First-principles data

[r²SCAN+rVV10//rev-vdW-DF2] the reaction Sc(Me-amd)3(g) + 3/2 [AlI3]2(g) + 3 H2(g) → Al3Sc(s) + 3 CH3CHNCH3(g) + 3 HCN(g) + 9 HI(g), Me-amd: N,N'-dimethylacetamidinate (remark: this method missed its lab check, putting depositions too far uphill): electronic reaction energy = 19.12 eV, reaction free energy with each gas at 1 bar (200 °C) = 11.37 eV, reaction free energy with each gas at 1 bar (300 °C) = 9.98 eV, reaction free energy with each gas at 1 bar (400 °C) = 8.59 eV
[optB88-vdW//rev-vdW-DF2] reaction TaCp(CO)4(g) + 2 SiH4(g) → TaSi2(s) + 5/3 CH3CHCH2(g) + 4 CO(g) + 3/2 H2(g) (remark: this method missed its lab check, putting depositions too far uphill): electronic reaction energy = 1.31 eV, reaction free energy with each gas at 1 bar (200 °C) = -1.48 eV, reaction free energy with each gas at 1 bar (300 °C) = -2.08 eV, reaction free energy with each gas at 1 bar (400 °C) = -2.67 eV
[rev-vdW-DF2] reaction 5/2 AlH3(N(CH3)3)(g) + 1/2 [RuF5]2(g) → Ru(s) + 5/2 AlHF2(g) + 5/2 N(CH3)3(g) + 5/2 H2(g) (remark: this method missed its lab check, putting depositions too far uphill): electronic reaction energy = -8.94 eV, reaction free energy with each gas at 1 bar (200 °C) = -12.23 eV, reaction free energy with each gas at 1 bar (300 °C) = -12.86 eV, reaction free energy with each gas at 1 bar (400 °C) = -13.48 eV
[rev-vdW-DF2] reaction Mo(PhEt)2(g) + 22 CH3CH2OH(g) → Mo(s) + 22 CH3CHO(g) + 16 CH4(g), PhEt: ethylbenzene (remark: this method missed its lab check, putting depositions too far uphill): electronic reaction energy = 3.05 eV, reaction free energy with each gas at 1 bar (200 °C) = -10.83 eV, reaction free energy with each gas at 1 bar (300 °C) = -13.17 eV, reaction free energy with each gas at 1 bar (400 °C) = -15.50 eV
[r²SCAN+rVV10//rev-vdW-DF2] deposition of PtSi(s) from PtCl2(CO)2(g) and 3 SiH2Cl2(g), releasing 2 SiCl4(g), 2 CO(g) and 3 H2(g) (remark: this method missed its lab check, putting depositions too far uphill): electronic reaction energy = -2.03 eV, reaction free energy with each gas at 1 bar (200 °C) = -3.64 eV, reaction free energy with each gas at 1 bar (300 °C) = -3.93 eV, reaction free energy with each gas at 1 bar (400 °C) = -4.22 eV
[r²SCAN+rVV10//rev-vdW-DF2] reaction NiCp(NO)(g) + 2 SiH4(g) → NiSi2(s) + CpH(g) + H2(g) + NH3(g) + H2O(g) (remark: this method missed its lab check, putting depositions too far uphill): electronic reaction energy = -5.06 eV, reaction free energy with each gas at 1 bar (200 °C) = -5.22 eV, reaction free energy with each gas at 1 bar (300 °C) = -5.33 eV, reaction free energy with each gas at 1 bar (400 °C) = -5.45 eV
[optB88-vdW//rev-vdW-DF2] the reaction Ni(PF3)4(g) + 1/2 Si2H6(g) → NiSi(s) + 4 PF3(g) + 3/2 H2(g) (remark: this method missed its lab check, putting depositions too far uphill): electronic reaction energy = 0.79 eV, reaction free energy with each gas at 1 bar (200 °C) = -2.21 eV, reaction free energy with each gas at 1 bar (300 °C) = -2.76 eV, reaction free energy with each gas at 1 bar (400 °C) = -3.31 eV
[r²SCAN+rVV10//rev-vdW-DF2] reaction 1/2 Ru(s) + RuOF4(g) → 1/2 RuO2(s) + RuF4(g) (remark: this method missed its lab check, putting depositions too far uphill): electronic reaction energy = -0.68 eV, reaction free energy with each gas at 1 bar (200 °C) = -0.78 eV, reaction free energy with each gas at 1 bar (300 °C) = -0.80 eV, reaction free energy with each gas at 1 bar (400 °C) = -0.82 eV